Computed values

r2SCAN run on corundum (alumina), Ga_Al–Y_Al center, ground-state structure at each charge state q (remark: not checked against measurements) finished: P_min (q = 0), lowest principal value of the elastic dipole tensor Pij (P > 0 for expansion) = 17.9 eV, median of the three elastic dipole tensor eigenvalues for the defect with charge 0 (positive when the crystal tends to expand) = 30.3 eV, largest eigenvalue of the defect force-dipole tensor at charge 0 (positive when the defect expands the lattice) = 30.3 eV
r2SCAN run on 4H-silicon carbide in P63mc, hexagonal, As_Si–S_C center, ground-state structure at each charge state q (remark: the pair may not be bound; not checked against measurements) finished: P_min (q = +3, EF at VBM), lowest principal value of the elastic dipole tensor Pij (P > 0 for expansion) = 8.3 eV, middle eigenvalue of the elastic dipole tensor, charge state +3, EF at the valence band maximum (positive for lattice expansion) = 22.0 eV, most positive principal value of the elastic dipole tensor for charge state +3, Fermi level pinned at the VBM (positive for an expansive defect) = 22.3 eV
r2SCAN run on diamond cubic silicon in Fd-3m, cubic, Ga_Si–Cr_i center, ground-state structure at each charge state q finished: P_min (q = +1, EF at VBM), lowest principal value of the elastic dipole tensor Pij (P > 0 for expansion) = 3.3 eV, middle eigenvalue of the elastic dipole tensor, charge state +1, EF at the valence band maximum (positive for lattice expansion) = 5.8 eV, most positive principal value of the elastic dipole tensor for charge state +1, Fermi level pinned at the VBM (positive for an expansive defect) = 8.4 eV
DD-r2SCAN run on α-quartz silica, B_Si–S_O center, ground-state structure at each charge state q (remark: not checked against measurements) finished: P_min (q = -1, EF at VBM), lowest principal value of the elastic dipole tensor Pij (P > 0 for expansion) = -2.9 eV, middle eigenvalue of the elastic dipole tensor, charge state -1, EF at the valence band maximum (positive for lattice expansion) = -1.3 eV, most positive principal value of the elastic dipole tensor for charge state -1, Fermi level pinned at the VBM (positive for an expansive defect) = 9.0 eV
r2SCAN run on m-hafnium oxide, Si_Hf–Si_Hf center, ground-state structure at each charge state q (remark: not checked against measurements) finished: P_min (q = 0), lowest principal value of the elastic dipole tensor Pij (P > 0 for expansion) = -14.9 eV, median of the three elastic dipole tensor eigenvalues for the defect with charge 0 (positive when the crystal tends to expand) = -9.4 eV, largest eigenvalue of the defect force-dipole tensor at charge 0 (positive when the defect expands the lattice) = 4.2 eV